Within GGA-PBEsol, fluorine diffusion along the CSL heterointerface of Rh(111) and β-phase Si$_{3}$N$_{4}$(0001) (25:3 coincidence cell, rotation angle 30°, Si$_{3}$N$_{4}$ strained by 2% and 2%) (remark: the same calculation in r2SCAN missed its lab check; an idealized interface) is found to have a F_Rh–V_Rh pair migration barrier along [-101] of 2.53 eV and a F_Rh–V_Rh pair migration barrier along [1-21] of 2.53 eV.